{"formula": "Al2C4Nb3Ti3", "sg": "P3m1", "case": "scandium at the titanium position (Sc(Ti)) (site 2 of 3), with 16.7% scandium", "xc": "DFT-r2SCAN", "electronic density of states near the Fermi level (within about 0.4 eV) [states/eV per atom]": 0.302}
{"formula": "S5SeSn3", "sg": "Cm", "case": "atomically thin sheet, number of layers: 2", "xc": "HSE06@PBE", "remark": "doubtful", "ionisation energy [eV]": 6.69}
{"formula": "ordered PbS0.5Se0.5(110) surface", "sg": "P4/mmm", "case": "d_slab = 9.0 Å", "xc": "DFT-PBE", "ionisation energy [eV]": 4.29}
{"formula": "C3In2N6", "sg": "R-3c", "xc": "DFT-PBEsol", "maximum zone-centre vibrational frequency of the computational cell [cm^-1]": 2222}